β-Ga2O3 (C2/m) with W on 8.33% of the Ga sites (3.2×10²¹ cm⁻³), periodic array of neutral dopants, site beside 6 O, at the undoped r2SCAN lattice, site symmetry m, no spin-orbit coupling by r2SCAN meta-GGA (remark: the same calculation in HSE06 missed its lab check; dopant states pin the Fermi level, so the carrier count is an estimate) => optical bandgap increase with E$_F$ raised rigidly in the undoped host bands to give the same electron count 0.377 eV, rigid-band conductivity effective mass of the pure host at the same free-electron density 0.314 m0, unscreened plasma energy of the undoped host in the rigid-band approximation at the same electron concentration 0.835 eV
m-hafnium dioxide, N-N pair (N$_{O}$–N$_{O}$), charge +3, spin 1/2, on the O site with 3 Hf at a mean 2.08 Å and the O site with 3 Hf at a mean 2.08 Å, about C1 symmetry, nucleus: O with 4 Hf at 2.11 to 2.29 Å, 2.81 Å from the atom with the most spin by r2SCAN on HSE06 geometries (remark: in a test radical the isotropic part was over 25% off the all-electron value) => ¹⁷O A$_{iso}$ -4.70 MHz, axial component of the ¹⁷O hyperfine tensor, (A∥ − A$_{iso}$)/2 -2.64 MHz
Si2ON2 (Cmc21), Mg on Si's site by DD-RSH-CAM => emission FWHM at room temperature for electron capture in charge state -1 0.85 eV
gas-phase dissociation InEt2(hmds) → InEt(hmds) + C2H5, hmds: bis(trimethylsilyl)amido by B2GP-PLYP-D3(BJ)//ωB97X-D3(BJ) (remark: not checked against measurements) => energy required to break the bond at T = 0 K 2.43 eV
reaction of the NH$_2$O⁻ anion with Ge(SiH$_3$)(OH)$_2$–SiH$_3$ (model compound for SiGe) that cleaves the Ge–Si linkage in water, 3 further explicit waters, etchant at 1 mol/L, associative path by ωB97M-V/C-PCM//B3LYP-D4 (remark: this method missed its lab check) => G$_{rel}$ of the reactant complex (RC) at 25 °C, with the infinitely separated reactants set to zero -14.7 kJ mol⁻¹, Gibbs energy of activation for TS1 measured from the separated reactants (Ge-O formation and H transfer, 25 °C) 16.4 kJ mol⁻¹, Gibbs free energy of the first intermediate (adduct) relative to the separated reactants at 25 °C -1.3 kJ mol⁻¹, ΔG of TS2 vs. separated reactants (Ge–Si cleavage, 25 °C) 62.9 kJ mol⁻¹, free energy of intermediate 2, with the bond cleaved and a new group on the centre, relative to the isolated reactants at 25 °C 52.1 kJ mol⁻¹, ΔG(TS3, H transfer) vs. separated reactants at 25 °C 55.3 kJ mol⁻¹
bare MgO(100), etch step CHF3(g) → CHF2 (on 1 Mg and 1 O) + F (on 1 Mg) (CHF3 breaking its C-F bond), 1.41 nm² cell by r2SCAN+rVV10 (remark: charges from the smooth valence density) => combined Bader charge at the saddle point of the atoms originally in the gas phase -0.39 e, total Bader charge of the gas-derived atoms in the adsorbed product state -0.39 e
gaseous Ga(iPr)3, name: triisopropylgallium by ωB97X-D3(BJ) => Hirshfeld charge q(Ga) 0.48 e, Hirshfeld charge on each isopropyl ligand -0.16 e
SiO$_2$ (amorphous, 4.1 surface OH per nm²), Cl atom (in C3H7Cl2Si; bonded to Si; one of 2 alike) of the adsorbed product of the step O-H* + Si(nPr)Cl3 → O-Si(nPr)Cl2* + HCl, coverage 0.69 per nm² by r2SCAN ΔSCF on r2SCAN+rVV10 geometries (remark: its lab check passed, but had no case like this; one small patch, and a learned potential made the glass; the surface is metastable, as it has a lower form; the product may have lower forms) => Cl 2p3/2 XPS binding energy referred to the vacuum level of the surface before adsorption and calibrated to a single measured peak 205.78 eV
gas-phase ligand exchange between HfF$_4$ and AlH(CH$_3$)$_2$ to form HfHF$_3$ and Al(CH$_3$)$_2$F by CCSD(T)//ωB97X-D3(BJ) (remark: not checked against measurements) => enthalpy of reaction at 298 K 17.7 kJ mol⁻¹
substitutional Ti (on Si) at the (113) twin interface in Strukturbericht C54 TiSi$_2$, 1.4 solute atoms per nm², with a the shortest axis and c the longest by LAK + Landauer transport (remark: the same calculation in r2SCAN missed its lab check on pure metals' clean boundaries; may not be converged) => impurity-induced excess boundary resistance (resistance × area) 0.080 fΩ m², RA product 1.74 fΩ m², mean electron reflection probability 51.3 %, area-normalized Landauer conductance 0.2945 ×10¹⁵ S/m²
4H-silicon carbide (P6$_3$mc), O replacing C (O$_{C}$), in its lowest form at each charge by r2SCAN meta-GGA (remark: not checked against measurements) => lowest of the three principal elastic dipole components, charge +1, Fermi level pinned to the VBM (positive = lattice dilation) -5.6 eV, middle eigenvalue of the elastic dipole tensor, charge state +1, E$_F$ at the valence band maximum (positive for lattice expansion) -0.2 eV, largest principal value of the elastic dipole tensor in charge state +1 with the Fermi level at the VBM (positive for lattice expansion) 11.9 eV
nitrogen vacancy point defect sitting on the 180° wall between polar domains, wall plane (10$\bar{1}$0), in GaN with the wurtzite (B4) structure, the zigzag inversion boundary IDB*, charge +1, one defect per 99 Å² of wall by r2SCAN+rVV10 (remark: not checked against measurements; uncorrected for its images' field, which can attract the wall) => binding energy between defect and domain wall, E$_b$ > 0 for attraction 0.265 eV, absolute value of the defect energy difference between the two domains 0.000 eV